DFT results

When BiSnIn$_2$Au$_2$ (space group Cm, monoclinic) is calculated with OFR2, the average DOS within approximately ±0.4 eV of the Fermi level is 0.431 states/eV per atom. We ran r²SCAN on a neutral Au-on-Ag antisite (next to 3 Ag, 6 Au and 3 In) in In$_3$Ag$_4$Au$_5$ (space group Cm, monoclinic) (cell size N$_{atoms}$ = 36) (remark: doubtful) and found that its average DOS within approximately ±0.4 eV of the Fermi level is 0.253 states/eV per atom. We ran LDA on Ni substituting for Co (16-fold site) in HfCo5 (space group F-43m) (1 in 20) and found that its average DOS within approximately ±0.4 eV of the Fermi level is 1.385 states/eV per atom, its degree of spin polarisation around E$_F$ is -66.78 %, its total spin moment per cell is 24.96 μ_B and its highest spin magnetic moment among all atomic sites is 1.658 μ_B. When 2H-tantalum diselenide (space group P6$_3$/mmc, hexagonal) is calculated with HSE06+D3(BJ), the average DOS within approximately ±0.4 eV of the Fermi level is 0.544 states/eV per atom. We ran r²SCAN+SOC on a neutral C vacancy (next to 3 Ta and 3 W) in Ta$_2$WTi$_2$C$_5$ (space group R3m, rhombohedral) (cell size N$_{atoms}$ = 40) and found that its average DOS within approximately ±0.4 eV of the Fermi level is 0.317 states/eV per atom. When Cu$_4$MgCa$_2$Si$_3$ (space group C222, orthorhombic) is calculated with r²SCAN, the average DOS within approximately ±0.4 eV of the Fermi level is 0.384 states/eV per atom. We ran LDA on MoP2 (space group Cmc21) and found that its average DOS within approximately ±0.4 eV of the Fermi level is 0.174 states/eV per atom. When Mn substituting for Fe in Sc2Fe3Ir (space group R-3m) (1 in 12) is calculated with HSE06, the average DOS within approximately ±0.4 eV of the Fermi level is 0.302 states/eV per atom, the degree of spin polarisation around E$_F$ is -17.49 %, the total spin moment per cell is 27.28 μ_B and the highest spin magnetic moment among all atomic sites is 3.378 μ_B. We ran r²SCAN on a neutral Cu self-interstitial in CuSr$_2$Ba$_2$ (space group P4/mmm, tetragonal) (cell size N$_{atoms}$ = 30) and found that its average DOS within approximately ±0.4 eV of the Fermi level is 1.011 states/eV per atom. When Ir at the Pt position (site 4 of 4) in Sn$_2$CuPt$_9$ (space group P4/mmm, tetragonal) (1 in every 18 substituted) is calculated with rev-vdW-DF2, the average DOS within approximately ±0.4 eV of the Fermi level is 0.773 states/eV per atom. When a neutral Rh vacancy (site 2 of 4) in Cu$_2$Rh$_4$B$_3$ (space group Amm2, orthorhombic) (cell size N$_{atoms}$ = 36) is calculated with PBEsol, the average DOS within approximately ±0.4 eV of the Fermi level is 0.324 states/eV per atom. We ran MS0 on a neutral Al vacancy (site 3 of 3) in Al$_9$YCa$_2$ (space group R$\bar{3}$m, rhombohedral) (cell size N$_{atoms}$ = 48) and found that its average DOS within approximately ±0.4 eV of the Fermi level is 0.395 states/eV per atom. We ran rVV10 on SnZrS$_3$Se (space group P1, triclinic) and found that its average DOS within approximately ±0.4 eV of the Fermi level is 0.189 states/eV per atom. We ran r²SCAN+rVV10 on a neutral Ta-on-W antisite (6-fold site) in MoW$_2$TaAs$_6$ (space group Cm, monoclinic) (cell size N$_{atoms}$ = 30) and found that its average DOS within approximately ±0.4 eV of the Fermi level is 0.395 states/eV per atom. We ran PBEsol on Ni at the Ge position (site 1 of 3) in AlZn$_3$La$_2$Ge$_4$ (space group C222, orthorhombic) (1 in every 12 substituted) and found that its average DOS within approximately ±0.4 eV of the Fermi level is 0.392 states/eV per atom. When Sn at the Ti position (site 1 of 6) in Ti$_2$CN (space group P3m1, trigonal) (1 in every 24 substituted) is calculated with r²SCAN, the average DOS within approximately ±0.4 eV of the Fermi level is 0.312 states/eV per atom. We ran HSE06 on a neutral Si vacancy (4-fold site) in InNi$_4$Ca$_2$Si$_3$ (space group P$\bar{4}$m2, tetragonal) (cell size N$_{atoms}$ = 30) and found that its average DOS within approximately ±0.4 eV of the Fermi level is 0.419 states/eV per atom. When a neutral Cu-on-Ir antisite (next to 8 Al, 3 Cu and 3 Ir) in IrNi2CuAl4 (space group Pmm2) (32-atom cell) is calculated with r²SCAN+rVV10, the average DOS within approximately ±0.4 eV of the Fermi level is 0.309 states/eV per atom. We ran HSE03+SOC on PbSn$_2$Nb$_3$Zr$_3$ (space group P$\bar{6}$2m, hexagonal) and found that its average DOS within approximately ±0.4 eV of the Fermi level is 0.819 states/eV per atom. When 6R-calcium disilicide (space group R$\bar{3}$m, rhombohedral) is calculated with optB86b-vdW, the average DOS within approximately ±0.4 eV of the Fermi level is 0.182 states/eV per atom. We ran r²SCAN+rVV10 on YCa$_2$SrSe$_4$ (space group P2/m, monoclinic) and found that its average DOS within approximately ±0.4 eV of the Fermi level is 0.265 states/eV per atom. We ran r²SCAN+rVV10 on NiHf$_3$Si$_3$ (space group C2/m, monoclinic) and found that its average DOS within approximately ±0.4 eV of the Fermi level is 0.410 states/eV per atom. When Se at the O position in Cu$_6$LuO$_8$ (space group I4/mmm, tetragonal) (1 in every 16 substituted) is calculated with r²SCAN, the average DOS within approximately ±0.4 eV of the Fermi level is 0.422 states/eV per atom. When CoFeCuGe$_2$ (space group P2/c, monoclinic) is calculated with LDA, the average DOS within approximately ±0.4 eV of the Fermi level is 0.679 states/eV per atom.